formula & space group & system & method & density of states within about 0.2 eV of the Fermi level [states/eV per atom] & energy relative to the unstrained cell [meV/atom] & mean in-plane stress, positive in tension [GPa] \\
\hline
W2Co3Al & Cmmm & ε_biax = -1.2% in the (001) plane & PBEsol & 0.787 & 5.110 & -5.431 \\